Relaxed structures from a DFT study of interstitial H near the interface of SiO2 on the polar faces of Al0.25Ga0.75N

They can include metastable forms and reference structures, such as a clean host or a free molecule. Learned potentials proposed many of the starting structures, and made any amorphous part.

A periodic cell (Al20Ga59H7N75O73Si33, charge -1), relaxed in r2SCAN:
267
Lattice="11.4786 0 0 -0.4415 11.4701 0 0.8757 -0.6175 24.9292" pbc="T T T"
N 2.203 8.829 0.439
N 8.402 7.162 0.472
N 4.517 11.033 0.581
N 9.296 4.136 0.665
N 6.14 4.872 0.736
N 3.195 5.697 0.695
N 0.062 6.428 0.673
N 5.327 7.9 0.668
N 0.926 3.37 0.835
N 10.651 9.539 0.826
N 7.676 10.294 0.816
N 1.762 0.384 0.858
N 10.265 1.116 0.921
N 7.113 1.878 0.86
N 4.015 2.675 0.958
Ga 7.927 5.388 1.244
Ga 10.191 7.688 1.222
Ga 3.993 9.267 1.214
Ga 6.685 0.056 1.343
Ga 3.628 0.821 1.308
Ga 11.049 4.679 1.321
Ga 1.818 7.009 1.254
Ga 7.116 8.485 1.296
Al 0.942 10.039 1.284
Ga 8.899 2.372 1.395
Ga 2.672 3.958 1.423
Al 4.912 6.148 1.371
Al 9.376 10.829 1.415
Al 0.484 1.633 1.457
Ga 5.795 3.145 1.493
N 7.902 5.413 3.226
N 1.848 6.974 3.236
N 10.15 7.683 3.19
N 7.027 8.447 3.237
N 3.977 9.186 3.207
N 0.976 9.948 3.193
N 6.638 0.051 3.284
N 3.594 0.82 3.282
N 0.505 1.614 3.316
N 8.84 2.371 3.333
N 11.043 4.655 3.262
N 4.874 6.182 3.267
N 9.317 10.758 3.284
N 5.772 3.174 3.401
N 2.677 3.968 3.352
Ga 1.817 0.291 3.889
Ga 10.196 1.088 3.909
Ga 9.264 4.177 3.912
Al 6.182 4.94 3.92
Al 3.13 5.711 3.918
Ga 0.038 6.443 3.867
Ga 8.387 7.186 3.876
Al 5.29 7.947 3.866
Al 2.25 8.717 3.877
Ga 10.652 9.462 3.854
Ga 7.529 10.237 3.894
Ga 4.435 10.979 3.914
Ga 7.069 1.839 3.952
Ga 3.983 2.623 3.953
Ga 0.903 3.407 3.95
N 1.783 0.289 5.834
N 10.172 1.066 5.831
N 6.162 4.925 5.81
N 3.078 5.704 5.816
N 0.042 6.398 5.827
N 8.373 7.198 5.815
N 5.253 7.972 5.773
N 2.25 8.677 5.793
N 10.626 9.457 5.792
N 7.464 10.262 5.835
N 7.021 1.789 5.878
N 3.951 2.61 5.892
N 0.85 3.407 5.876
N 9.293 4.169 5.852
N 4.433 10.949 5.876
Ga 8.819 2.341 6.414
Al 1.772 6.927 6.444
Ga 10.157 7.677 6.446
Ga 9.273 10.731 6.409
Al 6.602 0.032 6.458
Ga 3.548 0.797 6.486
Ga 0.458 1.591 6.469
Ga 5.736 3.14 6.5
Ga 2.623 3.921 6.51
Al 11.033 4.655 6.46
Ga 7.92 5.419 6.495
Ga 4.844 6.191 6.534
Ga 7.021 8.455 6.471
Al 3.969 9.19 6.463
Ga 0.91 9.959 6.457
N 6.571 0.036 8.34
N 8.79 2.301 8.313
N 11.008 4.617 8.334
N 1.752 6.885 8.33
N 9.248 10.711 8.325
N 3.501 0.831 8.445
N 0.469 1.547 8.41
N 7.854 5.387 8.429
N 10.112 7.679 8.371
N 6.961 8.42 8.417
N 3.976 9.146 8.376
N 0.901 9.999 8.414
N 5.686 3.165 8.454
N 2.631 3.871 8.455
N 4.872 6.172 8.523
Ga 10.123 1.037 8.933
Ga 9.226 4.085 8.944
Al 1.756 0.296 8.972
Ga 7.033 1.826 9.004
Al 3.941 2.628 8.99
Ga 11.441 6.406 9.028
Ga 2.189 8.629 9.026
Ga 10.561 9.451 9.016
Ga 7.473 10.22 8.964
Ga 4.391 10.948 9.011
Ga 0.831 3.371 9.102
Al 6.158 4.891 9.145
Ga 8.35 7.183 9.078
Al 5.258 7.94 9.14
Ga 3.064 5.657 9.16
N 10.112 1.041 10.833
N 9.163 3.932 10.813
N 1.754 0.295 10.897
N 7.071 1.794 10.932
N 3.911 2.621 10.855
N 11.435 6.367 10.911
N 10.561 9.495 10.944
N 7.486 10.236 10.872
N 8.304 7.178 10.99
N 2.123 8.555 10.987
N 4.34 10.912 11.001
N 0.751 3.3 11.081
N 6.177 4.856 11.111
N 3.019 5.662 11.134
N 5.191 8.009 11.085
Ga 3.542 0.837 11.3
Ga 0.848 9.93 11.313
Ga 9.249 10.738 11.433
Ga 6.59 0.027 11.536
Al 0.355 1.483 11.496
Al 8.823 2.25 11.504
Ga 5.695 3.012 11.595
Ga 10.798 4.646 11.593
Ga 8.072 5.337 11.615
Ga 7.05 8.482 11.643
Ga 2.561 3.827 11.744
Al 1.577 6.782 11.733
Al 3.788 9.191 11.697
Ga 4.839 6.169 11.785
Ga 10.04 7.389 11.965
O 9.578 5.573 12.772
O 11.615 0.895 13.103
O 5.32 2.094 13.153
O 9.213 2.152 13.203
H 10.412 8.224 13.194
O 6.85 -0.231 13.288
H 2.658 3.576 13.256
O 3.05 9.382 13.281
O 1.096 6.314 13.383
O 7.586 8.849 13.37
O 5.149 6.294 13.594
O 9.017 11.078 13.799
Si 10.233 1.123 13.908
Si 7.502 10.319 14.013
Si 5.649 2.331 14.706
O 6.746 3.564 14.719
O 11.242 4.34 14.805
Si 0.371 5.886 14.769
Si 3.242 9.257 14.879
Si 4.481 6.38 15.053
O 3.458 5.118 15.208
O 10.591 6.84 15.179
O 3.653 7.748 15.236
O 4.342 10.381 15.198
O 10.751 1.714 15.332
O 4.253 2.657 15.44
O 6.226 1.119 15.612
O 6.993 10.284 15.552
O 1.69 2.949 15.654
O 8.215 5.655 15.684
Si 11.556 3.066 15.78
O 1.932 9.517 15.814
Si 3.12 3.683 15.883
H 1.308 6.006 15.888
Si 7.561 4.173 15.972
Si 5.599 11.019 15.96
Si 9.339 6.753 16.17
O 5.525 6.455 16.325
O 8.664 3.13 16.51
O 8.86 8.301 16.451
O 11.049 9.809 16.759
O 6.472 4.246 17.188
Si 1.105 9.47 17.197
O 11.07 3.271 17.34
Si 9.58 9.443 17.356
O 3.172 3.918 17.459
O 5.255 10.751 17.508
O 9.827 6.25 17.643
O 8.645 10.748 17.628
Si 5.997 5.71 17.69
Si 9.541 3.046 17.877
O 1.172 8.041 18.014
O 1.683 10.618 18.219
O 7.304 6.301 18.478
O 9.339 1.646 18.654
O 4.773 5.617 18.737
Si 3.411 4.734 18.799
Si 8.825 5.802 18.835
Si 8.713 0.185 18.943
O 9.022 4.19 18.919
O 9.927 8.932 18.864
Si 5.656 -0.263 19.046
O 2.166 5.728 19.054
O 4.679 1.028 19.223
O 7.156 0.27 19.326
Si 1.609 7.213 19.356
Si 1.886 -0.272 19.721
O 2.199 1.313 19.861
O 3.584 3.557 19.883
O 4.737 9.882 19.898
O 2.825 8.039 20.023
Si 3.681 1.965 20.109
O 11.423 10.819 20.144
O 9.238 6.464 20.24
Si 10.121 9.875 20.176
O 8.912 10.932 20.254
O 11.845 6.974 20.403
Si 3.491 9.303 20.778
O 2.41 10.506 20.822
Si 10.398 7.17 21.108
O 10.186 8.761 21.333
O 4.266 1.937 21.608
O 5.736 -0.235 22.113
O 3.683 8.785 22.324
O 10.166 6.5 22.611
Si 5.176 1.158 22.655
O 5.292 4.191 23.207
O 1.569 7.286 23.18
O 6.145 8.62 23.151
O 8.71 4.103 23.348
O 11.42 4.243 23.277
O 2.685 4.685 23.309
O 6.369 1.93 23.44
O 10.11 1.904 23.355
O 7.365 6.254 23.367
O 1.465 0.874 23.484
O 4.62 6.6 23.509
O 8.709 8.329 23.507
Si 2.652 8.397 23.543
Ga 5.934 10.346 23.542
O 8.119 -0.569 23.55
O 1.877 9.845 23.646
O 10.256 10.354 23.616
Ga 6.95 3.719 23.731
Ga 1.123 5.563 23.652
Si 8.927 6.748 23.652
O 4.05 0.602 23.763
Si 10.129 3.448 23.778
Si 4.131 5.066 23.821
Si 6.097 7.213 23.82
Ga 11.196 0.594 23.875
Si 2.615 -0.081 24.028
Si 8.782 9.849 23.976
H 1.833 2.734 24.739
H 11.481 9.018 24.734
H 7.939 1.235 24.765
H 4.988 2.108 24.876

A periodic cell (Al20Ga59H7N75O73Si33, net moment 1 μB), relaxed in r2SCAN:
267
Lattice="11.4786 0 0 -0.4415 11.4701 0 0.8757 -0.6175 24.9292" pbc="T T T"
N 8.497 7.185 0.44
N 2.287 8.857 0.468
N 4.611 11.067 0.578
N 9.393 4.171 0.675
N 3.28 5.735 0.717
N 0.154 6.464 0.693
N 5.414 7.938 0.677
N 1.016 3.411 0.84
N 6.231 4.912 0.751
N 10.741 9.579 0.834
N 7.778 10.32 0.809
N 1.863 0.431 0.862
N 10.358 1.147 0.918
N 7.212 1.913 0.862
N 4.109 2.716 0.961
Ga 8.023 5.428 1.232
Ga 10.278 7.727 1.209
Ga 4.085 9.308 1.216
Ga 6.787 0.087 1.323
Ga 3.726 0.861 1.295
Ga 11.139 4.719 1.326
Ga 1.906 7.048 1.269
Ga 7.217 8.515 1.274
Al 1.031 10.087 1.283
Al 0.577 1.672 1.447
Ga 8.998 2.407 1.39
Ga 2.762 3.996 1.424
Al 5.003 6.187 1.373
Al 9.468 10.866 1.418
Ga 5.894 3.18 1.487
N 8.007 5.469 3.225
N 10.248 7.74 3.194
N 7.133 8.497 3.229
N 4.076 9.241 3.214
N 1.071 10.004 3.201
N 6.746 0.098 3.276
N 3.695 0.87 3.274
N 0.6 1.665 3.312
N 8.946 2.423 3.335
N 11.141 4.712 3.273
N 4.973 6.236 3.273
N 1.943 7.034 3.254
N 9.416 10.81 3.294
N 5.878 3.221 3.4
N 2.773 4.021 3.357
Al 5.396 8.007 3.849
Ga 1.918 0.347 3.872
Ga 10.296 1.141 3.908
Ga 7.178 1.885 3.939
Ga 4.086 2.672 3.926
Ga 0.997 3.456 3.937
Ga 9.361 4.228 3.905
Al 6.288 4.992 3.899
Al 3.226 5.77 3.905
Ga 0.133 6.503 3.863
Ga 8.488 7.242 3.869
Al 2.35 8.78 3.878
Ga 10.751 9.518 3.854
Ga 7.63 10.286 3.89
Ga 4.544 11.037 3.899
N 1.889 0.359 5.824
N 10.277 1.131 5.843
N 6.276 4.99 5.795
N 3.176 5.781 5.811
N 0.145 6.473 5.841
N 8.484 7.269 5.822
N 5.372 8.051 5.762
N 2.358 8.76 5.809
N 10.733 9.527 5.81
N 7.576 10.326 5.848
N 7.141 1.85 5.873
N 4.059 2.67 5.865
N 0.945 3.468 5.869
N 9.398 4.233 5.856
N 4.551 11.025 5.867
Ga 8.928 2.409 6.42
Ga 2.729 3.978 6.447
Al 11.137 4.724 6.439
Al 1.875 7.012 6.429
Ga 10.259 7.752 6.447
Al 4.094 9.275 6.441
Ga 9.38 10.802 6.418
Al 6.716 0.103 6.459
Ga 3.657 0.861 6.461
Ga 0.566 1.65 6.461
Ga 5.845 3.196 6.453
Ga 8.031 5.489 6.479
Ga 4.959 6.271 6.473
Ga 7.136 8.524 6.474
Ga 1.012 10.05 6.457
N 8.906 2.387 8.337
N 11.122 4.705 8.327
N 1.86 7.003 8.348
N 6.697 0.122 8.353
N 3.617 0.907 8.413
N 0.585 1.617 8.413
N 5.793 3.228 8.404
N 2.738 3.94 8.389
N 7.968 5.471 8.426
N 10.221 7.768 8.4
N 7.09 8.495 8.44
N 4.12 9.249 8.36
N 1.007 10.115 8.445
N 9.369 10.793 8.35
N 4.989 6.271 8.458
Al 4.046 2.692 8.934
Ga 9.339 4.175 8.942
Al 1.904 0.416 9.015
Ga 10.242 1.121 8.955
Ga 7.137 1.919 8.998
Ga 0.952 3.436 9.043
Al 6.242 4.958 9.048
Ga 3.207 5.71 9.013
Ga 0.06 6.481 8.982
Ga 2.341 8.792 8.952
Ga 10.675 9.545 9.028
Ga 7.591 10.303 8.978
Ga 4.503 11.063 9.026
Ga 8.461 7.254 9.098
Al 5.378 8.026 9.124
N 3.988 2.734 10.777
N 9.306 4.099 10.828
N 10.224 1.141 10.86
N 11.588 6.487 10.937
N 7.617 10.306 10.889
N 1.916 0.435 10.967
N 7.161 1.921 10.964
N 0.872 3.381 11.012
N 6.208 4.919 10.96
N 3.128 5.75 10.989
N 2.303 8.757 10.957
N 10.685 9.567 11.007
N 4.474 11.03 10.988
N 8.485 7.234 11.064
N 5.317 8.079 11.094
Al 1.828 6.997 11.22
Ga 0.99 10.1 11.314
Ga 6.716 0.114 11.521
Al 0.474 1.59 11.531
Al 8.925 2.392 11.524
Ga 5.726 3.091 11.521
Ga 11 4.692 11.532
Ga 8.025 5.394 11.525
Ga 9.345 10.853 11.517
Ga 3.75 0.996 11.559
Ga 2.669 3.922 11.65
Ga 4.925 6.216 11.681
Ga 7.171 8.556 11.675
Al 3.977 9.345 11.734
Ga 10.259 7.694 11.843
O 4.853 1.795 13.019
O 10.218 5.412 13.059
O 11.707 1.069 13.165
O 9.277 2.215 13.212
H 2.678 3.791 13.17
O 6.955 -0.034 13.289
O 8.12 4.839 13.261
H 10.636 8.065 13.287
O 7.553 8.971 13.419
O 3.343 9.603 13.361
O 4.988 5.875 13.458
O 9.113 11.101 13.638
Si 10.276 1.165 13.905
Si 7.551 10.46 14.019
Si 9.2 5.073 14.516
Si 5.018 1.748 14.666
O 3.225 7.385 14.713
Si 4.224 6.105 14.853
Si 3.406 8.983 14.87
O 6.356 2.582 15.022
O 9.195 6.648 14.967
O 10.461 4.203 15.142
O 3.165 4.916 15.15
O 5.123 0.288 15.316
O 3.679 2.37 15.312
O 10.537 1.548 15.44
O 4.891 9.213 15.459
O 8.055 4.538 15.624
O 7.128 10.584 15.582
O 1.214 3.096 15.738
Si 2.751 3.548 15.894
H 11.365 7.473 15.923
O 2.293 9.518 15.943
Si 11.1 2.997 15.976
Si 5.548 10.582 16.006
O 5.306 6.296 16.059
Si 7.149 3.37 16.191
Si 9.93 7.337 16.2
O 9.27 8.818 16.458
O 11.434 10.178 16.903
O 8.088 2.405 17.104
O 6.061 4.049 17.184
Si 1.41 9.553 17.309
Si 5.839 5.636 17.448
O 10.664 3.047 17.536
O 2.999 3.802 17.451
O 9.768 6.433 17.542
Si 9.939 9.874 17.476
O 5.33 10.637 17.58
O 9.433 -0.335 17.861
O 1.315 8.073 18.026
O 7.169 6.317 18.101
Si 9.188 2.918 18.205
O 2.014 10.592 18.418
O 4.634 5.712 18.52
Si 8.675 5.948 18.622
Si 3.382 4.703 18.72
O 8.771 4.346 18.838
O 10.197 9.141 18.901
Si 5.725 -0.392 19.124
O 2.145 5.682 19.076
Si 8.806 0.234 19.281
O 4.832 0.966 19.267
O 9.185 1.802 19.371
Si 1.598 7.173 19.374
O 7.241 -0.001 19.474
O 3.792 3.569 19.79
Si 2.067 -0.228 19.863
O 2.375 1.356 19.933
O 4.742 9.763 19.944
O 9.062 6.663 20.041
Si 3.87 1.991 20.105
O 2.715 8.013 20.19
O 11.739 6.861 20.263
Si 10.312 9.937 20.311
O 11.583 10.925 20.271
O 9.044 10.9 20.515
Si 3.505 9.254 20.866
Si 10.308 7.145 20.967
O 2.534 10.546 21.006
O 10.335 8.724 21.353
O 4.454 2.026 21.602
O 5.834 -0.206 22.111
O 10.068 6.421 22.439
O 3.772 8.761 22.402
Si 5.297 1.193 22.662
O 5.362 4.191 23.247
O 1.611 7.323 23.221
O 6.242 8.64 23.153
O 11.487 4.309 23.286
O 2.766 4.703 23.331
O 10.205 1.943 23.364
O 8.789 4.134 23.378
O 7.41 6.264 23.377
O 1.556 0.907 23.49
O 6.487 1.946 23.47
O 4.696 6.616 23.53
O 8.815 8.339 23.499
Ga 6.027 10.366 23.531
O 8.211 -0.551 23.564
Si 8.979 6.745 23.602
Si 2.714 8.412 23.595
O 10.351 10.38 23.598
O 4.142 0.645 23.749
Ga 7.034 3.746 23.741
Ga 1.214 5.591 23.666
O 1.957 9.87 23.694
Si 10.216 3.485 23.787
Si 4.211 5.086 23.843
Si 6.165 7.24 23.828
Ga 11.285 0.62 23.864
Si 2.712 -0.045 24.025
Si 8.88 9.863 23.962
H 1.924 2.781 24.744
H 11.569 9.063 24.743
H 8.036 1.277 24.765
H 5.079 2.157 24.879

A periodic cell (Al20Ga59H7N75O73Si33, net moment 1 μB), relaxed in r2SCAN:
267
Lattice="11.4786 0 0 -0.4415 11.4701 0 0.8757 -0.6175 24.9292" pbc="T T T"
N 2.257 8.833 0.414
N 8.455 7.184 0.491
N 4.583 11.052 0.56
N 9.362 4.154 0.651
N 6.208 4.887 0.719
N 3.262 5.709 0.687
N 0.122 6.439 0.673
N 5.389 7.924 0.659
N 1.83 0.402 0.839
N 7.183 1.897 0.839
N 0.994 3.387 0.82
N 10.714 9.559 0.812
N 7.743 10.316 0.8
N 10.332 1.13 0.902
N 4.092 2.693 0.932
Ga 7.993 5.4 1.244
Ga 1.884 7.021 1.243
Ga 10.259 7.709 1.22
Ga 4.054 9.289 1.196
Ga 6.752 0.079 1.329
Ga 3.7 0.842 1.285
Ga 11.114 4.691 1.317
Ga 7.175 8.516 1.302
Al 1.008 10.056 1.266
Al 0.552 1.651 1.44
Ga 8.969 2.389 1.383
Ga 2.744 3.97 1.408
Al 4.983 6.166 1.356
Al 9.442 10.85 1.409
Ga 5.869 3.163 1.482
N 7.988 5.443 3.219
N 1.93 7.005 3.222
N 10.231 7.714 3.186
N 7.112 8.481 3.236
N 4.061 9.219 3.189
N 1.055 9.977 3.173
N 6.726 0.085 3.272
N 3.68 0.85 3.255
N 0.581 1.643 3.297
N 8.925 2.405 3.319
N 2.763 3.994 3.336
N 11.124 4.686 3.256
N 4.963 6.211 3.252
N 9.395 10.792 3.275
N 5.862 3.202 3.389
Al 5.376 7.981 3.849
Ga 10.732 9.497 3.838
Ga 1.904 0.325 3.857
Ga 10.275 1.122 3.902
Ga 7.162 1.871 3.95
Ga 4.074 2.648 3.93
Ga 0.987 3.435 3.93
Ga 9.348 4.206 3.908
Al 6.273 4.97 3.908
Al 3.218 5.743 3.892
Ga 0.122 6.475 3.856
Ga 8.469 7.216 3.871
Al 2.336 8.752 3.856
Ga 7.612 10.272 3.894
Ga 4.524 11.016 3.896
N 1.885 0.337 5.795
N 10.26 1.114 5.827
N 9.394 4.214 5.848
N 6.274 4.965 5.799
N 3.183 5.75 5.79
N 0.141 6.445 5.821
N 8.469 7.236 5.815
N 5.361 8.017 5.754
N 2.354 8.728 5.77
N 10.714 9.506 5.774
N 7.564 10.305 5.839
N 7.137 1.836 5.881
N 4.062 2.644 5.867
N 0.948 3.448 5.857
N 4.541 11.001 5.857
Ga 0.557 1.623 6.436
Ga 8.928 2.4 6.438
Al 11.133 4.696 6.442
Al 1.881 6.98 6.409
Ga 10.25 7.731 6.428
Al 4.083 9.244 6.43
Ga 1.002 10.015 6.414
Ga 9.372 10.781 6.412
Al 6.708 0.082 6.457
Ga 3.645 0.835 6.466
Ga 5.843 3.183 6.485
Ga 2.735 3.957 6.452
Ga 8.028 5.456 6.503
Ga 4.959 6.237 6.494
Ga 7.125 8.499 6.469
N 6.695 0.102 8.347
N 11.129 4.667 8.325
N 1.882 6.961 8.305
N 4.119 9.213 8.336
N 9.364 10.776 8.336
N 3.607 0.874 8.428
N 0.575 1.584 8.368
N 8.917 2.394 8.353
N 5.807 3.221 8.44
N 2.768 3.916 8.39
N 10.216 7.745 8.361
N 7.085 8.47 8.425
N 0.992 10.072 8.354
N 7.979 5.431 8.452
N 5.007 6.228 8.482
Ga 10.242 1.104 8.939
Ga 0.078 6.468 8.93
Ga 2.311 8.771 8.94
Al 1.853 0.338 8.978
Ga 7.154 1.897 9.007
Al 4.065 2.67 8.952
Ga 0.982 3.389 9.013
Ga 9.363 4.168 9.021
Ga 3.216 5.693 9.045
Ga 10.698 9.523 9.009
Ga 7.591 10.276 8.969
Ga 4.508 11.008 8.998
Al 6.271 4.945 9.139
Ga 8.462 7.226 9.084
Al 5.376 7.991 9.12
N 10.227 1.126 10.847
N 4.045 2.678 10.815
N 1.841 0.373 10.878
N 7.211 1.899 10.942
N 9.385 4.109 10.945
N 11.593 6.498 10.851
N 2.294 8.724 10.855
N 10.666 9.546 10.945
N 7.593 10.295 10.885
N 0.952 3.321 10.954
N 3.152 5.724 11.043
N 8.477 7.218 11.024
N 4.459 10.979 10.999
N 6.278 4.928 11.109
N 5.332 8.04 11.076
Al 1.831 6.994 11.223
Ga 3.625 0.894 11.258
Ga 9.348 10.823 11.443
Ga 6.7 0.118 11.513
Al 0.488 1.552 11.494
Al 8.96 2.363 11.547
Ga 11.168 4.688 11.49
Ga 5.799 3.078 11.592
Ga 7.173 8.531 11.647
Ga 2.703 3.877 11.669
Ga 8.128 5.41 11.702
Ga 10.264 7.758 11.689
Al 3.93 9.234 11.667
Ga 0.969 10.033 11.7
Ga 4.939 6.225 11.802
O 11.679 1.07 13.138
O 5.355 2.193 13.149
H 2.76 3.76 13.192
O 11.417 5.133 13.24
H 10.455 7.843 13.207
O 6.878 -0.117 13.279
O 9.239 2.162 13.257
O 3.229 9.09 13.273
O 8.718 5.322 13.443
O 7.545 8.903 13.416
O 4.99 6.209 13.652
O 9.065 11.068 13.705
Si 10.269 1.115 13.916
Si 7.498 10.402 13.993
Si 10.141 5.238 14.191
Si 5.411 2.396 14.732
Si 3.263 9.186 14.879
O 6.504 3.599 15.001
Si 4.365 6.327 15.126
O 4.271 10.408 15.14
O 3.898 2.735 15.213
O 10.21 6.554 15.223
O 10.269 4.027 15.262
O 3.131 5.259 15.286
O 10.672 1.469 15.455
O 3.769 7.783 15.459
O 6.976 10.451 15.539
O 1.292 3.229 15.64
O 5.915 1.179 15.673
O 1.874 9.431 15.74
Si 2.82 3.759 15.82
Si 5.504 11.058 15.933
Si 11.209 2.93 15.96
O 8.032 5.478 16.232
Si 7.327 3.969 16.319
Si 9.066 6.713 16.304
O 5.422 6.186 16.395
O 8.7 8.279 16.545
O 10.945 9.725 16.704
O 8.371 2.846 16.822
Si 1.028 9.396 17.114
O 3.087 3.791 17.403
Si 9.488 9.468 17.36
O 5.2 10.677 17.469
O 10.868 3.001 17.568
O 6.275 4.068 17.56
O 8.604 10.768 17.725
Si 5.784 5.582 17.852
O 9.669 6.4 17.918
O 1.028 7.959 17.951
Si 9.347 2.877 18.121
O 1.583 10.536 18.152
H 10.062 7.223 18.326
O 7.076 6.228 18.686
Si 3.204 4.61 18.762
O 4.512 5.581 18.825
O 9.855 8.833 18.84
O 1.927 5.588 18.915
Si 5.516 -0.362 19.008
O 9.162 1.571 19.034
O 8.904 4.176 19.028
Si 8.569 0.073 19.106
O 4.55 0.938 19.15
Si 8.56 5.733 19.086
Si 1.49 7.095 19.274
O 7.006 0.123 19.394
Si 1.77 -0.377 19.666
O 4.567 9.787 19.833
O 2.122 1.181 19.895
O 3.374 3.449 19.852
O 2.726 7.86 19.958
O 11.257 10.818 20.005
Si 3.592 1.87 20.089
Si 10.05 9.785 20.186
O 11.703 6.843 20.301
O 8.745 10.698 20.348
O 9.081 6.46 20.403
Si 3.358 9.153 20.714
O 2.201 10.285 20.758
Si 10.371 7.098 21.178
O 10.251 8.698 21.334
O 4.297 1.897 21.533
O 5.749 -0.262 22.082
O 3.654 8.68 22.242
Si 5.219 1.152 22.607
O 10.209 6.467 22.675
O 6.162 8.627 23.124
O 5.34 4.182 23.197
O 1.553 7.296 23.182
O 10.163 1.907 23.344
O 8.762 4.099 23.327
O 11.48 4.237 23.251
O 2.74 4.702 23.301
O 6.426 1.927 23.365
O 7.412 6.263 23.372
O 8.171 -0.565 23.525
O 1.521 0.875 23.457
O 4.677 6.599 23.501
O 8.755 8.337 23.494
Si 2.674 8.381 23.528
Ga 5.987 10.359 23.518
O 1.964 9.859 23.623
O 10.307 10.362 23.574
O 4.101 0.639 23.738
Ga 7.004 3.71 23.715
Ga 1.171 5.557 23.662
Si 8.959 6.759 23.696
Si 10.185 3.451 23.765
Si 4.19 5.069 23.816
Si 6.143 7.229 23.813
Ga 11.255 0.599 23.861
Si 2.678 -0.065 24.013
Si 8.837 9.862 23.962
H 8.017 1.252 24.743
H 1.899 2.757 24.724
H 11.537 9.032 24.72
H 5.06 2.126 24.85
